formula, symmetry, system, theory, remark, net spin magnetisation per cell [Bohr magnetons], maximum local spin moment [Bohr magnetons]
Sn3Zr2S5Se5, "P3m1, #156", "Br-on-S substitution (site 3 of 5), 1 out of 15", DFT (LDA), "doubtful: the moment doesn't fit the electron count, so bands are partly filled on this k-mesh", 0.580, 0.101